First-principles data

Within HSE06 on r2SCAN geometries, an H atom (neighbours Ga at 1.67 Å (which has 5 O), Zn at 1.75 Å (4 O); nearest O at 2.42 and 2.44 Å) at interstitial H (charge -1; as H on metal; nearest metals Ga at 1.7 Å, Zn at 1.8 Å, Ga at 2.2 Å, Zn at 3.0 Å and Ga at 3.1 Å) in amorphous ternary oxide containing gallium and zinc in a mole ratio of 2 to 1 (remark: such values missed their lab check, which had only other elements; a learned potential made the glass; usually not the lowest form at this charge) is found to have a ²H QCC (C_Q) of 0.083 MHz and an EFG asymmetry parameter η of 0.23.

Within r²SCAN, an H atom (of a hydroxyl; nearest O at 1.012 and 1.61 Å; its O has Ga at 1.90 Å (which has 4 O), Zn at 2.08 Å (4 O), Zn at 2.26 Å (5 O)) at interstitial H (charge +1; as a hydroxyl; nearest metals Ga at 2.4 Å, Zn at 2.4 Å, Zn at 2.5 Å, Ga at 2.6 Å and Zn at 2.7 Å) in amorphous Ga-Zn oxide (Ga:Zn = 1:5) (remark: such values missed their lab check, which had only other elements; a learned potential made the glass) is found to have a ²H QCC (C_Q) of 0.165 MHz and an EFG asymmetry parameter η of 0.07.

An H atom (of a hydroxyl; nearest O at 0.976 and 1.74 Å; its O has Zn at 1.94 Å (which has 4 O), Zn at 1.95 Å (3 O)) at interstitial H (charge -1; as a hydroxyl; nearest metals Zn at 2.5 Å, Zn at 2.6 Å, Ga at 2.6 Å, Zn at 2.7 Å and Zn at 3.0 Å) in amorphous In-Ga-Zn-O (In:Ga:Zn = 5:1:6) was studied in r²SCAN (remark: such values missed their lab check, which had only other elements; a learned potential made the glass; it may ionize in a larger cell; metals trap two of the electrons, and in HSE06 such forms are almost never as stable as charge +1; includes a lasting rearrangement of the glass), where its ²H QCC (C_Q) equals 0.251 MHz and its EFG asymmetry parameter η equals 0.03.

Within r²SCAN, an H atom (neighbours Zn at 1.69 Å (which has 4 O), Zn at 1.91 Å (4 O), Zn at 2.00 Å (4 O); nearest O at 2.58 and 2.59 Å) at interstitial H (charge -1; as H on metal; nearest metals Zn at 1.7 Å, Zn at 1.9 Å, Zn at 2.0 Å, Zn at 3.1 Å and Zn at 3.4 Å) in amorphous In-Ga-Zn oxide (In:Ga:Zn = 1:3:6) (remark: such values missed their lab check, which had only other elements; a learned potential made the glass; usually not the lowest form at this charge; includes a lasting rearrangement of the glass) is found to have a ²H QCC (C_Q) of -0.038 MHz and an EFG asymmetry parameter η of 0.86.

An H atom (neighbours Zn at 1.66 Å (which has 3 O), Zn at 1.72 Å (3 O); nearest O at 2.77 and 2.97 Å) at an O vacancy holding one H (charge +1; as H on metal; the missing O was bonded to 1 Ga and 3 Zn; nearest metals Zn at 1.8 Å, Zn at 2.0 Å, Zn at 2.3 Å, Ga at 2.9 Å and Zn at 3.4 Å) in amorphous In-Ga-Zn-O (In:Ga:Zn = 2:1:3) was studied in r²SCAN (remark: such values missed their lab check, which had only other elements; a learned potential made the glass), where its ²H QCC (C_Q) equals 0.047 MHz and its EFG asymmetry parameter η equals 0.84.

Within HSE06 on r2SCAN geometries, an H atom (neighbours Ga at 1.68 Å (which has 4 O), Zn at 1.79 Å (4 O); nearest O at 2.38 and 2.46 Å) at an O vacancy with one H 2.3 Å away (charge -1; as H on metal; the missing O was bonded to 2 In and 2 Zn; the metals nearest to the vacant site are Zn at 1.6 Å, In at 1.8 Å, Zn at 1.9 Å, In at 2.3 Å and Ga at 3.4 Å) in amorphous InGaZnO4 cooled from the melt at 270 K/ps (remark: such values missed their lab check, which had only other elements; a learned potential made the glass; it may ionize in a larger cell; metals trap two of the electrons, and in HSE06 such forms are almost never as stable as charge +1) is found to have a ²H QCC (C_Q) of 0.072 MHz and an EFG asymmetry parameter η of 0.10.

Within LAK on r2SCAN geometries, an H atom (neighbours Ga at 1.52 Å (which has 3 O); nearest O at 2.38 and 2.65 Å; H at 2.13 Å) at an O vacancy holding two H (charge 0; as two H on metals; the missing O was bonded to 3 Ga; nearest metals Ga at 1.9 Å, Ga at 1.9 Å, Ga at 2.1 Å, Ga at 3.1 Å and Ga at 3.6 Å) in amorphous ternary oxide containing indium and gallium in a mole ratio of 1 to 5 (remark: such values missed their lab check, which had only other elements; a learned potential made the glass) is found to have a ²H QCC (C_Q) of 0.092 MHz and an EFG asymmetry parameter η of 0.10.

An H atom (of a hydroxyl; nearest O at 0.982 and 1.84 Å; its O has Zn at 1.93 Å (which has 4 O), Zn at 1.97 Å (4 O)) at interstitial H (charge +1; as a hydroxyl; nearest metals Zn at 2.4 Å, Zn at 2.6 Å, Zn at 2.6 Å, Zn at 2.8 Å and Zn at 2.9 Å) in amorphous In-Zn oxide (In:Zn = 1:5) was studied in LAK on r2SCAN geometries (remark: such values missed their lab check, which had only other elements; a learned potential made the glass; includes a lasting rearrangement of the glass), where its ²H QCC (C_Q) equals 0.239 MHz and its EFG asymmetry parameter η equals 0.05.

Within HSE06 on r2SCAN geometries, an H atom (of a hydroxyl; nearest O at 1.013 and 1.65 Å; its O has Ga at 1.85 Å (which has 4 O), In at 2.35 Å (6 O), In at 2.49 Å (6 O)) at interstitial H (charge +1; as a hydroxyl; nearest metals Ga at 2.4 Å, In at 2.8 Å, Ga at 2.8 Å, In at 3.0 Å and Ga at 3.1 Å) in amorphous ternary oxide containing indium and gallium in a mole ratio of 1 to 2 (remark: such values missed their lab check, which had only other elements; a learned potential made the glass) is found to have a ²H QCC (C_Q) of 0.169 MHz and an EFG asymmetry parameter η of 0.05.

An H atom (of a hydroxyl; nearest O at 0.990 and 1.73 Å; its O has Zn at 1.96 Å (which has 4 O), Zn at 2.02 Å (4 O), Zn at 2.27 Å (4 O)) at interstitial H (charge +1; as a hydroxyl; nearest metals Zn at 2.3 Å, Zn at 2.5 Å, Ga at 2.6 Å, Zn at 2.8 Å and Ga at 2.9 Å) in amorphous ternary oxide containing gallium and zinc in a mole ratio of 1 to 2 was studied in LAK on r2SCAN geometries (remark: such values missed their lab check, which had only other elements; a learned potential made the glass; includes a lasting rearrangement of the glass), where its ²H QCC (C_Q) equals 0.219 MHz and its EFG asymmetry parameter η equals 0.01.

Within LAK on r2SCAN geometries, an H atom (neighbours Zn at 1.62 Å (which has 3 O), Zn at 1.75 Å (3 O); nearest O at 2.51 and 2.81 Å) at an O vacancy with one H 3.2 Å away (charge -1; as H on metal; the missing O was bonded to 4 Zn; the metals nearest to the vacant site are Zn at 1.5 Å, Zn at 1.6 Å, Zn at 2.0 Å, Zn at 2.7 Å and Zn at 3.2 Å) in amorphous ternary oxide containing indium and zinc in a mole ratio of 1 to 3 (remark: such values missed their lab check, which had only other elements; a learned potential made the glass; it may ionize in a larger cell; metals trap two of the electrons, and in HSE06 such forms are almost never as stable as charge +1) is found to have a ²H QCC (C_Q) of 0.053 MHz and an EFG asymmetry parameter η of 0.60.

Within r²SCAN, an H atom (neighbours In at 1.72 Å (which has 4 O); nearest O at 2.44 and 2.89 Å) at an O vacancy holding two H (charge 0; as two H on metals; the missing O was bonded to 2 In and 1 Ga; nearest metals Ga at 1.9 Å, In at 2.0 Å, In at 2.1 Å, In at 3.4 Å and In at 3.8 Å) in amorphous ternary oxide containing indium and gallium in a mole ratio of 2 to 1 (remark: such values missed their lab check, which had only other elements; a learned potential made the glass; the structure isn't a minimum in HSE06; includes a lasting rearrangement of the glass) is found to have a ²H QCC (C_Q) of 0.057 MHz and an EFG asymmetry parameter η of 0.11.

Within HSE06 on r2SCAN geometries, an H atom (neighbours Zn at 1.68 Å (which has 3 O), Zn at 1.74 Å (4 O), In at 2.29 Å (4 O); nearest O at 2.74 and 2.88 Å) at an O vacancy holding two H (charge +2; as one H on metal and a hydroxyl; the missing O was bonded to 1 In, 1 Ga and 2 Zn; nearest metals Zn at 2.0 Å, Zn at 2.0 Å, In at 2.2 Å, Ga at 2.4 Å and Zn at 3.4 Å) in amorphous In-Ga-Zn oxide (In:Ga:Zn = 1:1:2) (remark: such values missed their lab check, which had only other elements; a learned potential made the glass) is found to have a ²H QCC (C_Q) of -0.043 MHz and an EFG asymmetry parameter η of 0.61.

Within LAK on r2SCAN geometries, an H atom (neighbours In at 1.88 Å (which has 5 O), In at 2.11 Å (5 O); nearest O at 2.73 and 2.87 Å) at an O vacancy holding one H (charge +1; as H on metal; the missing O was bonded to 3 In and 1 Zn; nearest metals In at 2.1 Å, In at 2.2 Å, In at 2.5 Å, Zn at 2.7 Å and In at 3.6 Å) in amorphous In-Zn oxide (In:Zn = 2:1) (remark: such values missed their lab check, which had only other elements; a learned potential made the glass; includes a lasting rearrangement of the glass) is found to have a ²H QCC (C_Q) of 0.051 MHz and an EFG asymmetry parameter η of 0.05.

An H atom (neighbours In at 1.97 Å (which has 5 O), In at 2.12 Å (5 O), In at 2.38 Å (5 O); nearest O at 2.60 and 2.62 Å) at an O vacancy holding one H (charge +1; as H on metal; the missing O was bonded to 4 In; nearest metals In at 2.2 Å, In at 2.3 Å, In at 2.3 Å, In at 2.4 Å and In at 3.6 Å) in amorphous ternary oxide containing indium and gallium in a mole ratio of 3 to 1 was studied in HSE06 on r2SCAN geometries (remark: such values missed their lab check, which had only other elements; a learned potential made the glass), where its ²H QCC (C_Q) equals -0.024 MHz and its EFG asymmetry parameter η equals 0.58.

Within r²SCAN, an H atom (neighbours In at 1.85 Å (which has 3 O); nearest O at 2.65 and 2.69 Å) at an O vacancy holding two H (charge 0; as two H on metals; the missing O was bonded to 3 In; nearest metals In at 1.8 Å, In at 2.3 Å, In at 2.4 Å, In at 3.1 Å and In at 3.3 Å) in amorphous In-Zn oxide (In:Zn = 5:1) (remark: such values missed their lab check, which had only other elements; a learned potential made the glass) is found to have a ²H QCC (C_Q) of 0.038 MHz and an EFG asymmetry parameter η of 0.28.

An H atom (neighbours Ga at 1.58 Å (which has 3 O), Ga at 1.76 Å (4 O); nearest O at 2.29 and 2.45 Å) at an O vacancy with one H 4.0 Å away (charge +1; as H on metal; the missing O was bonded to 3 Ga; the metals nearest to the vacant site are Ga at 1.7 Å, Ga at 2.1 Å, Ga at 2.4 Å, Ga at 3.0 Å and Ga at 3.4 Å) in amorphous ternary oxide containing gallium and zinc in a mole ratio of 5 to 1 was studied in r²SCAN (remark: such values missed their lab check, which had only other elements; a learned potential made the glass; includes a lasting rearrangement of the glass), where its ²H QCC (C_Q) equals 0.105 MHz and its EFG asymmetry parameter η equals 0.14.

Within LAK on r2SCAN geometries, an H atom (of a hydroxyl; nearest O at 1.000 and 1.74 Å; its O has Zn at 1.92 Å (which has 4 O), Zn at 2.04 Å (4 O), In at 2.35 Å (6 O)) at interstitial H (charge -1; as a hydroxyl; nearest metals Zn at 2.3 Å, Zn at 2.4 Å, In at 2.8 Å, Zn at 3.0 Å and In at 3.0 Å) in amorphous ternary oxide containing indium and zinc in a mole ratio of 1 to 2 (remark: such values missed their lab check, which had only other elements; a learned potential made the glass; it may ionize in a larger cell; metals trap two of the electrons, and in HSE06 such forms are almost never as stable as charge +1) is found to have a ²H QCC (C_Q) of 0.193 MHz and an EFG asymmetry parameter η of 0.07.

An H atom (neighbours Ga at 1.58 Å (which has 3 O), Zn at 1.67 Å (3 O); nearest O at 2.27 and 2.65 Å) at an O vacancy holding one H (charge -1; as H on metal; the missing O was bonded to 1 In, 2 Ga and 1 Zn; nearest metals Ga at 1.7 Å, Zn at 2.1 Å, In at 2.3 Å, Ga at 2.6 Å and Ga at 3.4 Å) in amorphous In-Ga-Zn-O (In:Ga:Zn = 1:4:1) was studied in LAK on r2SCAN geometries (remark: such values missed their lab check, which had only other elements; a learned potential made the glass; metals trap two of the electrons, and in HSE06 such forms are almost never as stable as charge +1; includes a lasting rearrangement of the glass), where its ²H QCC (C_Q) equals 0.109 MHz and its EFG asymmetry parameter η equals 0.15.

An H atom (neighbours Ga at 1.64 Å (which has 2 O), Zn at 1.72 Å (3 O); nearest O at 2.44 and 2.52 Å) at an O vacancy holding one H (charge -1; as H on metal; the missing O was bonded to 2 Ga and 1 Zn; nearest metals Ga at 1.2 Å, Ga at 1.8 Å, Zn at 2.1 Å, Ga at 3.4 Å and Ga at 3.7 Å) in amorphous ternary oxide containing gallium and zinc in a mole ratio of 1 to 1 was studied in LAK on r2SCAN geometries (remark: such values missed their lab check, which had only other elements; a learned potential made the glass; metals trap two of the electrons), where its ²H QCC (C_Q) equals 0.081 MHz and its EFG asymmetry parameter η equals 0.27.

An H atom (of a hydroxyl; nearest O at 0.989 and 1.70 Å; its O has Ga at 1.87 Å (which has 4 O), In at 2.19 Å (6 O)) at interstitial H (charge -1; as a hydroxyl; nearest metals Ga at 2.5 Å, In at 2.7 Å, In at 2.8 Å, In at 3.0 Å and Ga at 3.0 Å) in amorphous In-Ga-Zn-O (In:Ga:Zn = 2:3:1) was studied in LAK on r2SCAN geometries (remark: such values missed their lab check, which had only other elements; a learned potential made the glass; it may ionize in a larger cell; metals trap two of the electrons, and in HSE06 such forms are almost never as stable as charge +1), where its ²H QCC (C_Q) equals 0.214 MHz and its EFG asymmetry parameter η equals 0.06.

An H atom (neighbours In at 1.81 Å (which has 4 O), In at 2.27 Å (5 O); nearest O at 2.47 and 2.49 Å; H at 2.12 Å) at an O vacancy holding two H (charge 0; as two H on metals; the missing O was bonded to 4 In; nearest metals In at 2.0 Å, In at 2.2 Å, In at 2.3 Å, In at 2.4 Å and In at 3.3 Å) in In2O3 (amorphous) was studied in HSE06 on r2SCAN geometries (remark: such values missed their lab check, which had only other elements; a learned potential made the glass), where its ²H QCC (C_Q) equals 0.057 MHz and its EFG asymmetry parameter η equals 0.05.

Within LAK on r2SCAN geometries, an H atom (neighbours Ga at 1.60 Å (which has 3 O), Zn at 1.62 Å (3 O); nearest O at 2.53 and 2.55 Å) at an O vacancy holding one H (charge +1; as H on metal; the missing O was bonded to 1 In, 1 Ga and 2 Zn; nearest metals Ga at 1.9 Å, Zn at 2.3 Å, In at 2.5 Å, Zn at 2.6 Å and Ga at 3.2 Å) in amorphous In-Ga-Zn-O (In:Ga:Zn = 3:2:1) (remark: such values missed their lab check, which had only other elements; a learned potential made the glass; includes a lasting rearrangement of the glass) is found to have a ²H QCC (C_Q) of 0.093 MHz and an EFG asymmetry parameter η of 0.42.

An H atom (neighbours Zn at 1.64 Å (which has 4 O), In at 1.86 Å (4 O); nearest O at 2.44 and 2.53 Å) at interstitial H (charge -1; as H on metal; nearest metals Zn at 1.6 Å, In at 1.9 Å, Ga at 2.8 Å, In at 2.9 Å and Ga at 3.0 Å) in amorphous In-Ga-Zn oxide (In:Ga:Zn = 4:1:1) was studied in HSE06 on r2SCAN geometries (remark: such values missed their lab check, which had only other elements; a learned potential made the glass; usually not the lowest form at this charge; includes a lasting rearrangement of the glass), where its ²H QCC (C_Q) equals 0.053 MHz and its EFG asymmetry parameter η equals 0.76.